1. interstitial H near the a-La2O3/a-SiO2 interface, at a depth of 4.0 Å in amorphous La2O3 from interface 1, bonded to 1 La + 1 O for q = +1 and to 3 La for q = -1: r²SCAN (remark: one site in one model; a metastable level in HSE06; the H stays a proton, with its electrons on the stack's own atoms; a charge may be bound only by the small cell; the same calculation in HSE06 missed its lab check) (+1/0) charge transition level above the VBM of amorphous La2O3 3.36 eV
2. O-vacancy defect near the interface of an amorphous La2O3 film on amorphous HfO2, 2.3 Å from interface 1 in a-HfO2, coordinated by 3 Hf: TASK (remark: one site in one model; the same calculation in HSE06 missed its lab check) (+1/0) charge transition level above the VBM of amorphous La2O3 3.13 eV